Calculated properties

Crystal	System	Theory	Remark	Result
bare tetragonal W2N(001), of the β-Mo2N type	etch step *NH + HCl(g) → Cl (on 2 W) + *NH-H (HCl splitting its H-Cl bond; once the site has reacted with 1 HCl), 1.46 nm² surface cell	r2SCAN+rVV10	the reference surface relaxed to a lower form; the saddle covers only a later part of the step; the surface is metastable, as it has a lower form	Bader charge of the reacting N atom at the transition state -1.24 e; Bader charge of the reacting W atom at the transition state 1.00 e; Bader charge of the reacting Cl atom at the transition state -0.65 e; Bader charge of the reacting H atom at the transition state 0.11 e
hydrogen-covered GaN(000-1)	reaction Zn(C2H5)2(g) + H* → ZnC2H5* + C2H6(g) (exchange with a surface group; the molecule's C atom bonds to the surface group's H atom, and the rest of the molecule stays on the surface) at a surface N atom, θ_H = 0.75 ML, cell area 1.05 nm²	r2SCAN+rVV10	-	Bader charge of the reacting N atom at the transition state -1.60 e; Bader charge of the reacting H atom at the transition state 0.35 e; Bader charge of the reacting Zn atom at the transition state 0.93 e; Bader charge of the reacting C atom at the transition state -0.34 e